Simulation summary

Q: What does r2SCAN+rVV10 give for a B atom (bonded to 3 Cl, and to 3 Ru of the surface) of intact adsorbed BCl3 on pristine Ru(0001) (coverage 0.99 × 10¹⁴ cm⁻²) (remark: at best metastable, as a reacted form is lower)?
A: The boron–chlorine bond length is 1.91 angstrom, the min. B-Ru bond length (to surface) is 2.34 angstrom, the B-Ru bond length to surface (max) is 2.35 angstrom and the height relative to the topmost heavy atom of the surface before adsorption is 1.8 angstrom.